Crystal & System & Functional & Remark & Bader charge of Hf (ground state) [e] & Bader charge of Hf (with the core hole, counting its charge) [e] \\
\hline
aminated m-HfO$_2$(001) with 3.8 bridging NH$_2$/nm² and 3.8 bridging OH/nm² & surface Hf atom (bonded to 5 O and N, and to N of the adsorbate; 1.2 Å below the adsorbate-free surface's top heavy atom) beside reacted Sn(NMe2)4 (turned into C8H25N4Sn (with H from the slab, on Hf and N)), coverage 0.95 per nm² & r2SCAN on r2SCAN+rVV10 geometries & the surface is metastable, as it has a lower form; other products may be lower & 2.61 & 2.71 \\